{"compound": "wurtz-stannite GaCd₂AgS₄", "method": "r2SCAN+rVV10", "vertical energy gap from the conduction band edge to the next band up [eV]": 1.48, "smallest separation ΔE_min to the next band for near-edge hole states [eV]": 0.02, "minimum eigenvalue of the hole effective-mass tensor [m_e]": 0.57, "highest hole effective mass in any crystal direction [m_e]": 2.08, "depth of the highest opposite-spin valence state below the valence band maximum [eV]": 0.00, "splitting between the top two valence bands at the VBM [eV]": 0.10}
{"compound": "Al₃Pr₂Si", "space_group": "Pmm2, no. 25", "method": "r²SCAN", "heat of formation [eV atom⁻¹]": -0.63}
{"compound": "Ni₇ZnGe₁₂O₃₂", "space_group": "Cm, no. 8", "method": "r2SCAN+U", "compression modulus [GPa]": 169}
{"compound": "ZnCo₂Y₂", "space_group": "Immm, no. 71", "method": "r²SCAN", "shear modulus μ [GPa]": 31, "elastic modulus [GPa]": 84}
{"compound": "ZnBeO2", "space_group": "I-42d", "method": "the study of doping limits (r2SCAN, against HSE06's band edges)", "n-type doping limit below the conduction band minimum [eV]": 0.04, "p-type doping limit above the VBM [eV]": 0.47}
{"compound": "Sc₃SbSe₂", "space_group": "Immm, no. 71", "method": "r²SCAN", "net magnetization [Bohr magnetons per atom]": 0.00}
{"compound": "Pt₂Ca₆N", "space_group": "C2/m, no. 12", "method": "r²SCAN", "theoretical density [g/cm³]": 4.67, "energy relative to competing phases [meV atom⁻¹]": 81, "cohesive energy [eV atom⁻¹]": 3.95, "N(E_F) [per eV per atom]": 0.49}
{"compound": "ordered Hf₀.₂₅Ti₀.₇₅C", "space_group": "R3̄m, no. 166", "method": "r²SCAN", "heat of formation [eV atom⁻¹]": -0.97}
{"compound": "Ru₇B₃", "space_group": "P6₃mc, no. 186", "system": "C in an interstitial position (Cᵢ)", "method": "LDA", "C binding energy (one added atom) [eV]": -1.93, "V(host + one C atom) − V(host) [Å3]": 6.6, "net cell magnetic moment change ΔM for one added C atom [μ_B]": 0.00}
{"compound": "HgAg₂SiTeSe₃", "space_group": "Cm, no. 8", "system": "neutral Ag vacancy (V_Ag)", "method": "r2SCAN+rVV10 with the RPA's correction", "V_Ag formation energy (RPA-corrected) [eV]": 0.34}
{"compound": "SnCoHf (110) surface", "space_group": "F4̄3m, no. 216", "system": "NSP calculation", "method": "r²SCAN", "electron work function [eV]": 4.13}
{"compound": "RuRh16Pt7", "space_group": "Cm", "system": "(201) surface", "method": "r²SCAN", "surface energy γ [J/m^2]": 2.51}
{"compound": "scheelite-type dysprosium niobate", "system": "Cl in an interstitial position (Clᵢ)", "method": "the study of a defect in HSE06 (with r2SCAN's lattice and size correction)", "remark": "4f levels left out", "HSE06 donor charge transition level below the conduction band minimum [eV]": 3.53, "defect acceptor charge transition level (CTL) relative to E_V from the HSE06 hybrid functional [eV]": 2.02, "min(E_T − E_V, E_C − E_T) for the deepest defect level in HSE06 [eV]": 2.02}
{"compound": "NiAs-type vanadium phosphide", "method": "r2SCAN+rVV10", "compression modulus [GPa]": 125}
{"compound": "Ni₂₁U₂B₆ (311) surface", "space_group": "Fm3̄m, no. 225", "system": "NSP calculation", "method": "RPBE", "remark": "perhaps lowered by a distortion", "surface energy γ [J/m^2]": 1.97}
{"compound": "delafossite CuScO2", "space_group": "R-3m", "system": "(01-12) surface", "method": "the study of adsorption in HSE06 (starting from r2SCAN's structures)", "DFT-HSE06 adsorption energy of atomic hydrogen [eV]": 1.19}
{"compound": "D022 NbAl3", "space_group": "I4/mmm", "method": "r²SCAN", "shear modulus μ [GPa]": 115, "elastic modulus [GPa]": 270}
{"compound": "InLa₃O₆", "space_group": "Cmc2₁, no. 36", "system": "N in an interstitial position (Nᵢ)", "method": "r2SCAN, against HSE06's band edges", "donor ionization energy [eV]": 2.06, "acceptor transition level relative to the valence band maximum [eV]": 2.31, "deepest defect level measured from the nearest band edge [eV]": 2.06}
{"compound": "spinel nickel germanate", "method": "HSE06", "computed energy gap [eV]": 3.94}
{"compound": "Ta₆Ca₄O₁₉", "space_group": "I23, no. 197", "system": "Na in an interstitial position (Naᵢ)", "method": "the study of a defect (r2SCAN, against HSE06's band edges, with one trapped carrier's self-interaction removed)", "formation energy of the defect with the Fermi level at mid-gap, under growth conditions that favour it [eV]": -1.78, "formation energy of interstitial Na at mid-gap, referenced to elemental Na [eV]": -2.71}
{"compound": "In₂SiTe₆", "space_group": "C2/c, no. 15", "method": "HSE06", "computed minimum vertical gap between the valence and conduction bands [eV]": 1.44, "computed SOC-corrected band gap [eV]": 1.34}
{"compound": "MgPbF₄", "space_group": "Cmc2₁, no. 36", "method": "HSE06", "computed minimum vertical gap between the valence and conduction bands [eV]": 6.49}
{"compound": "Ga₄Na", "space_group": "I4/mmm, no. 139", "method": "r2SCAN+rVV10", "heat of formation [eV atom⁻¹]": -0.18}
{"compound": "Cd₂MgSe₂S", "space_group": "Cmc2₁, no. 36", "system": "Cl in an interstitial position (Clᵢ)", "method": "r2SCAN+rVV10", "V(host + one Cl atom) − V(host) [Å3]": 17.7, "net cell magnetic moment change ΔM for one added Cl atom [μ_B]": 1}